When cubic Bi$_{12}$Ni$_{4}$Ba [Im-3] is calculated with r2SCAN+rVV10, the R at λ = 450 nm is 62 %, the R at λ = 550 nm is 60 %, the R at λ = 633 nm is 65 % and the R at λ = 650 nm is 66 %.
We ran r²SCAN on orthorhombic Os$_{2}$CeB$_{2}$ [Fddd] and found that its R at λ = 450 nm is 50 %, its R at λ = 550 nm is 49 %, its R at λ = 633 nm is 52 % and its R at λ = 650 nm is 52 %.